{"formula": "Cu₇Si", "sg": "Fm3̄m", "xc": "r²SCAN", "ħω_max [meV]": 36}
{"formula": "Ru4Si3", "sg": "Pnma", "xc": "r²SCAN", "maximum phonon frequency [cm-1]": 422, "average phonon frequency [cm-1]": 238, "TD derived from the average phonon frequency [K]": 456, "width of the largest phonon bandgap [cm-1]": 0, "zero-point energy (ZPE) [meV/atom]": 44.2, "cv at 298 K [J/(g K)]": 0.317}
{"formula": "BaSr2Mn2Si4O14", "sg": "C2", "case": "at 600 K", "xc": "r²SCAN+U", "frequency at which the normalised accumulated lattice thermal conductivity reaches 50% [cm-1]": 58, "frequency at which the normalised accumulated lattice thermal conductivity reaches 90% [cm-1]": 282}
{"formula": "CuMgO₂", "sg": "I4₁/amd", "case": "at T = 600 K", "xc": "r²SCAN", "lattice thermal conductivity [W/mK]": 8.2, "monoisotopic lattice thermal conductivity [W/mK]": 8.3, "κph with boundary scattering for 100 nm grains [W/mK]": 6.1, "phonon thermal diffusivity Dph [mm²/s]": 2.1, "volumetric heat capacity at constant volume [MJ/(m³ K)]": 3.99, "mode-heat-capacity-weighted average anharmonic linewidth as a percentage of frequency": 3.1}
{"formula": "K3Gd(BH4)6", "sg": "P21/c", "xc": "r²SCAN", "single-axis rms displacement u_rms (K, 298 K) [Å]": 0.206, "single-axis rms displacement u_rms (Gd, 298 K) [Å]": 0.137, "single-axis rms displacement u_rms (B, 298 K) [Å]": 0.181, "single-axis rms displacement u_rms (H, 298 K) [Å]": 0.261}
{"formula": "wurtzite-stannite Ag₂ZnGeS₄", "case": "p-type conduction", "xc": "r²SCAN + spin-orbit coupling", "remark": "The undoped crystal's own electrons and holes change the coefficient by 10 μV/K or more up to 10¹⁸ per cm³ at 900 K, and the second set's often at heavier doping and lower temperature too. Those values hang on the gap, and on giving electrons and holes the same relaxation time. r2SCAN usually makes a gap too narrow. HSE06 gives these bands a gap of 1.89 eV", "thermoelectric power at 600 K and a carrier density of 1e+18 cm⁻³ [μV K⁻¹]": 657, "thermoelectric power at 600 K and a carrier density of 1e+19 cm⁻³ [μV K⁻¹]": 459, "thermoelectric power at 600 K and a carrier density of 1e+20 cm⁻³ [μV K⁻¹]": 269, "thermoelectric power at 600 K and a carrier density of 1e+21 cm⁻³ [μV K⁻¹]": 114}
{"formula": "Mn₂AlCr₃Se₈", "sg": "R3̄m", "xc": "r²SCAN and HSE06", "frequency of the highest polar LO mode [cm-1]": 336}
{"formula": "huntite-type erbium iron borate", "sg": "R32", "xc": "r²SCAN+U and HSE06", "maximum thickness-shear-mode (TSM) coupling coefficient k² [%]": 8.2, "max. e31,f (clamped film) [C/m²]": 1.34, "highest piezoelectric harvester figure of merit [GPa]": 15.5}